Task: estimate the DFT-r2SCAN result for Al<sub>5</sub>P<sub>2</sub>As<sub>3</sub> in I-4m2, tetragonal.
Answer: crystal density 3.200 g/cm^3, average nearest-neighbor distance 2.417 Å, unit cell dimension a 3.958 Å, c-axis lattice parameter 27.94 Å and average distance from the Al site to its 4 nearest neighbors 2.422 Å

Q: What does PET-OMat-S (machine-learned potential) give for La2CuAl in Pmm2?
A: The bulk modulus B is 42 GPa.

Task: estimate the PET-OMat-S (machine-learned potential) result for Hf2Pd3Ag in P4mm (-0.5% uniaxial strain along [001]).
Answer: lowest optical phonon frequency at Γ (imaginary shown as negative) 73.05 cm^-1

Task: estimate the MACE-MPA-0 (machine-learned potential) result for KLa<sub>2</sub>NbO<sub>6</sub> in C2/m, monoclinic.
Answer: atomic volume 16.2 Å³ per atom

Q: What does DFT-r2SCAN give for Ba<sub>2</sub>Al<sub>7</sub>Si in P-4m2, tetragonal?
A: The crystal density is 3.501 g/cm^3, the average nearest-neighbor distance is 2.857 Å, the unit cell dimension a is 4.597 Å, the c-axis lattice parameter is 11.03 Å and the average distance from the Si site to its 4 nearest neighbors is 2.664 Å.

Task: estimate the TASK result for Al<sub>4</sub>BAs<sub>3</sub>Sb<sub>2</sub> in Cm, monoclinic (using the Ga<sub>4</sub>BAs<sub>3</sub>Sb<sub>2</sub> cell parameters).
Answer: theoretical E<sub>gap</sub> 1.32 eV

Q: What does AM05 give for Cu<sub>2</sub>Al in P4/nmm, tetragonal?
A: The atomic volume is 13.2 Å³ per atom.

Task: estimate the DFT-PBEsol result for In<sub>3</sub>AlPAs<sub>3</sub> in Pmm2, orthorhombic (external pressure of 4 GPa) (remark: without LO-TO splitting).
Answer: highest-frequency Γ mode without LO–TO splitting 417 cm^-1

Task: estimate the SCAN result for Cs<sub>2</sub>NaTaSe<sub>4</sub> in I-42m, tetragonal.
Answer: hole conductivity effective mass (directional harmonic mean) 1.335 m_e

Q: What does optB86b-vdW give for ZrTaRu2 in P4/mmm?
A: The atomic volume is 16.4 Å³ per atom.

Task: estimate the r²SCAN+SOC result for InGa2AlN2As2 in Pm (at 6 GPa).
Answer: atomic volume 16.4 Å³ per atom

Q: What does DFT-PBEsol give for RbCaCO<sub>3</sub>F in P-6m2, hexagonal?
A: The electron effective mass is 0.56 m_e.

Q: What does DFT-r2SCAN give for Ta<sub>4</sub>Au in Fmmm, orthorhombic (remark: without LO-TO splitting)?
A: The highest-frequency Γ mode without LO–TO splitting is 162 cm^-1.

Task: estimate the DFT-PBEsol result for BaMg<sub>2</sub>O<sub>3</sub> in Immm, orthorhombic.
Answer: atomic volume 13.1 Å³ per atom

Task: estimate the DFT-r2SCAN result for NiRu<sub>2</sub> in P-3m1, trigonal (using the NiCu<sub>2</sub> cell parameters).
Answer: ab-plane ρ × λ 3.593 10⁻¹⁶ Ω m² and (ρλ)_c 4.510 10⁻¹⁶ Ω m²

Q: What does rVV10 give for Ta<sub>6</sub>TeS<sub>3</sub> in Amm2, orthorhombic?
A: The theoretical E<sub>gap</sub> is 0.00 eV.

Task: estimate the SCAN+rVV10 result for AlInF<sub>4</sub> in C2/c, monoclinic (remark: doubtful: it includes the strain energy of another functional's geometry).
Answer: ΔH<sub>f</sub> -3.24 eV/atom

Task: estimate the DFT-r2SCAN result for CdNiC2O6 in R-3 (+2% biaxial strain in the (0001) plane).
Answer: largest local spin magnetic moment μ<sub>spin</sub> 1.722 μB, ΔE vs. the undeformed cell 6.026 meV atom⁻¹ and mean in-plane stress σ<sub>∥</sub> (positive = tensile) 4.731 GPa

Task: estimate the DFT-HSE06 result for ZrTa<sub>3</sub>Si<sub>2</sub> in Fmm2, orthorhombic.
Answer: D(E) averaged from about 0.2 eV below to about 0.2 eV above E<sub>F</sub> 0.449 states/eV per atom

Task: estimate the rev-vdW-DF2 result for Mo<sub>3</sub>IrPt<sub>2</sub> in P4/mmm, tetragonal.
Answer: ΔH<sub>f</sub> -0.30 eV/atom

Task: estimate the DFT-r2SCAN result for Zr<sub>2</sub>NbN in P6<sub>3</sub>/mmc, hexagonal.
Answer: D(E) averaged from about 0.2 eV below to about 0.2 eV above E<sub>F</sub> 0.852 states/eV per atom

Task: estimate the DFT-PBEsol result for ZnZr<sub>3</sub>N<sub>4</sub> in I4/mmm, tetragonal (using the MgZr<sub>3</sub>N<sub>4</sub> cell parameters).
Answer: D(E) averaged from about 0.2 eV below to about 0.2 eV above E<sub>F</sub> 0.236 states/eV per atom

Q: What does DFT-HSE06 give for BaAs<sub>2</sub>Sb in C2/m, monoclinic?
A: The theoretical minimum direct energy gap is 1.194 eV.

Q: What does MS2 give for L12 Pt<sub>3</sub>Al (-3.6% biaxial (001) strain at constant perpendicular cell length)?
A: The D(E) averaged from about 0.2 eV below to about 0.2 eV above E<sub>F</sub> is 0.577 states/eV per atom and the average Fermi velocity is 4.051 10⁵ m/s.